First-principles data

rev-vdW-DF2 gives Cu2PbS5Sn [P3m1, trigonal] (pressure: 0.5 GPa) a relative volume variation of -1.051 %.
PBE gives ordered In0.5Ga0.5N [P3m1, trigonal] (pressure: 8 GPa) a relative volume variation of -4.947 %.
r2SCAN+rVV10 predicts that ZnCdPbO3 [P4mm] (at 1.5 GPa) has a relative volume variation of -3.928 %.
PBEsol predicts that CaCeFe2O6 [R32, rhombohedral] (pressure: 8 GPa) has a relative volume variation of -4.391 %.
PBE+D3(BJ) gives Bi2Nb2O9Pb [I4/mmm, tetragonal] (pressure: 4 GPa) a relative volume variation of -3.210 %.
PBEsol predicts that GeN4Si2Zn [I-4, tetragonal] (pressure: 3 GPa) has a relative volume variation of -1.641 %.
r2SCAN+D3(BJ) gives PtSTe [P3m1] (at 0.5 GPa) a relative volume variation of -0.967 %.
PBE gives ordered Zr0.5Ti0.5O2 [P-4m2, tetragonal] (pressure: 2 GPa) a relative volume variation of -1.325 %.